Task: estimate the r2SCAN+rVV10 result for the band of the Si-O stretch of OH bonded to Si (mixed with the motion of the slab's own bonds; 4 modes per cell) at the reacting site before the step O-H* + SiMe3(NMe2) → O-SiMe2(NMe2)* + CH4 on a-SiO2 with 4.1 surface OH sites per nm² (1.5 nm² cell) (remark: such values missed their lab check in r2SCAN+rVV10; one small patch, and a learned potential made the glass).
Answer: ω_harm (intensity-weighted mean) 964 cm-1 and harmonic vibrational frequency upon H-to-D isotopic substitution 918 cm-1

Task: estimate the rev-vdW-DF2 result for the band of the torsion of CH3 bonded to Si (2 modes per cell) at the reacting site after the step C-H* + SiMe3(NMe2) → C-SiMe3* + HNMe2 on H-passivated diamond(111) with a single H on each top-layer C (0.9 nm² cell) (remark: the product may have lower forms; less sure, as it couples to atoms that were held).
Answer: ω_harm (intensity-weighted mean) 324 cm-1